Simulation summary

Crystal, System, Method, Pt-N bond length to the leaving ligand in the reactant [angstrom], Total Wiberg-Mayer bond order to the leaving ligand, Relaxed force constant of the dissociating bond [N/m], sum of Bader atomic charges over the leaving ligand in the reactant [e], Unrelaxed electronic dissociation energy [kJ/mol]
the gas-phase reaction Pt(CO)3(py) → Pt(CO)3 + pyridine, py: pyridine, PBE0-D3(BJ), 2.458, 0.11, 22, 0.11, 54
gas-phase reaction Pt(CO)3(NH3) → Pt(CO)3 + NH3, -, PBE0-D3(BJ), 2.488, 0.12, 27, 0.13, 49